Simulation summary

GGA-PBEsol predicts that a neutral rubidium vacancy defect (Vac_Rb) (site 1 of 2) in rhombohedral Rb₃LaCl₆ (space group No. 148) (30 atoms per supercell) has a net spin magnetic moment per cell of 1 Bohr magnetons and a maximum local spin moment of 0.117 Bohr magnetons.

HSE gives a (100)-oriented surface of tetragonal SrCu₂SiS₄ (space group No. 121) (15.3 Å thick layer) a calculated band gap of 2.5 eV. Experiment gives bulk SrCu2SiS4 (trigonal) a band gap of 3.04 eV.

r²SCAN predicts that a (010)-oriented surface of orthorhombic Nb₂WTiO₈ (space group No. 65) (3.4 Å thick layer) has a near-Fermi-level density of states (DOS, window half-width ≈ 0.2 eV) of 0.736 states/eV per atom.

MACE-MPA-0 (machine-learned potential) gives monoclinic Ba₅CaO₆ (space group No. 12) a Debye temperature (elastic) of 313.7 K.

WC predicts that monoclinic ScSeS (space group No. 4) (remark: doubtful: it includes the strain energy of another functional's geometry) has a formation energy per atom of -1.6 eV/atom.

HSE gives Si substituting for Ga in InGaS2 (space group I4/mcm) (1 in 8) a substitution energy E_sub of 0.4 eV.

HSE06+D3(BJ) gives monoclinic PdV₂Te₆ (space group No. 12) a calculated band gap of 0.0 eV.

HSE predicts that a (110)-oriented surface of orthorhombic Pd₅Sn (space group No. 67) (6.8 Å thick layer) has a near-Fermi-level density of states (DOS, window half-width ≈ 0.2 eV) of 0.431 states/eV per atom.

HSE predicts that Sc2RuNi (space group P4/mmm) (remark: doubtful: it includes the strain energy of another functional's geometry) has a formation energy per atom of -0.7 eV/atom.

HSE gives a (112̄0)-oriented surface of ε-Fe2N-type W₂C (10.4 Å thick layer) a work function Φ of 3.7 eV. Experiment gives W2C (phase not stated) a work function of 3.85 eV (polycrystal, carburised W wire, phase presumed W2C, Richardson constant A = 0.35 A/cm2/K2, thermionic emission).

GGA-PBEsol gives monoclinic AgCuSnTe₃ (space group No. 11) a near-Fermi-level density of states (DOS, window half-width ≈ 0.4 eV) of 0.462 states/eV per atom.

N12 gives the neutral oxygen interstitial (Oᵢ) in tetragonal CsRu₂As₂ (space group No. 139) (relative to the pure elements, supercell of 25 atoms) (remark: doubtful: it includes the strain energy of another functional's geometry) a formation energy of -2.2 eV.

HSE predicts that a substitutional gallium impurity at the zinc site (Ga_Zn) (site 4 of 4) in trigonal HgZnSe₂ (space group No. 156) (on 1 of 12 sublattice sites) has a calculated energy separation between the highest filled and lowest empty states of 0.000 eV.

GGA-PBEsol gives neutral antisite gallium on the silver sublattice (Ga_Ag) in tetragonal SrAg₂GaSn (space group No. 107) (relative to the pure elements, supercell of 25 atoms) a formation energy of -0.3 eV.

r²SCAN gives a (110)-oriented surface of orthorhombic Fe₅Pt₄Ni (space group No. 47) (4.3 Å thick layer) a total magnetic moment per atom of 1.9 μB per atom.

GGA-PBEsol predicts that monoclinic Y₆Sb₅Se (space group No. 12) has a softest optical mode frequency at q = 0 (negative if unstable) of 66.51 cm⁻¹.